Simulation summary

compound & space group & theory & polycrystalline shear modulus in the Voigt-Reuss-Hill approximation [GPa] & aggregate Young's modulus Y (VRH) [GPa] & C11 [GPa] & C12 [GPa] & C13 [GPa] & C33 [GPa] \\
\hline
Zr3Mn2Pd & P4/mmm & MACE-MPA-0 (machine-learned potential) & 42.78 & 114.5 & 197.7 & 58.88 & 99.37 & 153.5 \\